First-principles data

OFR2 gives CHf2N3Nb2 (P4mm, No. 99) a calculated band gap of 0.00 eV.
LAK gives tetragonal GaMn3 a net spin moment of 0.59 Bohr magnetons per atom. When it is measured, the saturation moment per atom is 0.26 μB (D022).
LDA gives CdMgSc8Zr2 (I4/mmm, No. 139) (+1.6% equibiaxial strain in (110), other strain components zero) a DOS within ~0.4 eV of EF of 1.516 states/eV per atom.
PET-OMat-S (machine-learned potential) gives LaSc2Si6 (P6/mmm, No. 191) a single-crystal elastic constant C44 of 41.66 GPa, a polycrystalline Poisson's ratio ν (Hill average) of 0.413, a vL (polycrystal) of 5.068 km s⁻¹, a vt (polycrystal) of 1.954 km s⁻¹ and a Debye temperature ΘD from the average sound velocity of 248.7 K.
HSE06 predicts that AuBiTe2 (R-3m, No. 166) (same cell size and shape as InBiTe2) (remark: without LO-TO splitting) has a highest phonon wavenumber at q = 0 (without LO–TO splitting) of 88 1/cm.
r2SCAN+D3(BJ) predicts that Cu2CdSnTe2S2 (Fmm2) has an enthalpy of formation of -0.36 eV per atom.
rev-vdW-DF2 predicts that Mo2SSe7Sn2 (P3m1, No. 156) (remark: doubtful: it includes the strain energy of another functional's geometry) has an enthalpy of formation of -0.30 eV per atom.
r2SCAN+rVV10 predicts that Ag2BeSe4Ti (I-4, No. 82) has an electron effective mass m* of 1.08 mₑ.
PBEsol predicts that Hf2TiNbN (P4/mmm) has a ρ0λ within the basal plane of 10.67 10⁻¹⁶ Ω m², a ρ0λ along c of 12.47 10⁻¹⁶ Ω m², a polycrystalline Poisson's ratio ν (Hill average) of 0.280, a vL (polycrystal) of 5.321 km s⁻¹, a vt (polycrystal) of 2.942 km s⁻¹ and a Debye temperature ΘD from the average sound velocity of 386.5 K.
PBEsol gives Al3CuIr4 (P4/mmm, No. 123) a lowest Γ-point phonon frequency excluding acoustic modes (imaginary reported as negative) of 76.60 1/cm, an ab-plane electron-phonon resistivity at 300 K of 6.859 μΩ·cm, a phonon-limited resistivity along the c axis at 300 K of 13.93 μΩ·cm, a λe-ph of 0.256 and an electronic mean free path at T = 300 K of 26.00 nm.
PBEsol predicts that Mn2P (P4/nmm, No. 129) (remark: not the ground state) has a net spin moment of 1.26 Bohr magnetons per atom.
HSE06 gives SrZn2InSi (I4mm) a calculated band gap of 0.00 eV.